Calculated properties

β-Ga2O3 (C2/m) with Bi on 1.67% of the Ga sites (6.3×10²⁰ cm⁻³) (periodic array of neutral dopants, site beside 6 O, at the undoped r2SCAN lattice, no spin-orbit coupling) was studied in r2SCAN (remark: not checked against measurements), where its calculated centre of gravity of the impurity band in the band gap above the top of the valence band equals 1.24 eV, its calculated E_bottom(in-gap impurity band) − EV equals 1.18 eV, its calculated upper edge of the in-gap impurity band relative to the VBM equals 1.26 eV, its proportion of in-gap impurity band states occupied by electrons equals 100 %, its percentage bismuth character of the dopant-induced band in the gap equals 27 % and its proportion of the impurity-induced gap states on the bismuth atom's nearest neighbours equals 59 %. BP (F-43m) with Mg replacing 1.56% of the B atoms (6.7×10²⁰ cm⁻³) (periodically doped with neutral impurities, r2SCAN cell parameters from before doping, excluding SOC) was studied in r2SCAN (remark: not checked against measurements; its carriers are neither clearly free nor bound; the valence band edge is ill-defined), where its calculated centre of gravity of the impurity band in the band gap above the top of the valence band equals 0.10 eV, its calculated E_bottom(in-gap impurity band) − EV equals -0.01 eV, its calculated upper edge of the in-gap impurity band relative to the VBM equals 0.26 eV, its proportion of in-gap impurity band states occupied by electrons equals 63 %, its percentage magnesium character of the dopant-induced band in the gap equals 3 % and its proportion of the impurity-induced gap states on the magnesium atom's nearest neighbours equals 27 %. Within HSE06 on r2SCAN geometries, SiGe (F-43m) with S on 3.12% of the Si sites (7.3×10²⁰ cm⁻³) (ordered alloy, periodic array of neutral dopants, at the undoped r2SCAN lattice, site symmetry -43m, no spin-orbit coupling) (remark: not checked against measurements; another form is close in energy, and other methods may prefer it; its carriers are neither clearly free nor bound) is found to have a calculated centre of gravity of the impurity band in the band gap above the top of the valence band of 0.86 eV, a calculated E_bottom(in-gap impurity band) − EV of 0.39 eV, a calculated upper edge of the in-gap impurity band relative to the VBM of 0.96 eV, a proportion of in-gap impurity band states occupied by electrons of 100 %, a percentage sulfur character of the dopant-induced band in the gap of 13 % and a proportion of the impurity-induced gap states on the sulfur atom's nearest neighbours of 42 %. Si (Fd-3m) doped with 1.56 at.% substitutional O (7.7×10²⁰ cm⁻³) (ordered neutral dopants, lattice constants fixed at pristine r2SCAN values, dopant site symmetry mm2, SOC neglected) was studied in TASK on r2SCAN geometries (remark: not checked against measurements), where its calculated centre of gravity of the impurity band in the band gap above the top of the valence band equals 0.76 eV, its calculated E_bottom(in-gap impurity band) − EV equals 0.56 eV, its calculated upper edge of the in-gap impurity band relative to the VBM equals 0.98 eV, its proportion of in-gap impurity band states occupied by electrons equals 0.0 %, its percentage oxygen character of the dopant-induced band in the gap equals 2 % and its proportion of the impurity-induced gap states on the oxygen atom's nearest neighbours equals 49 %.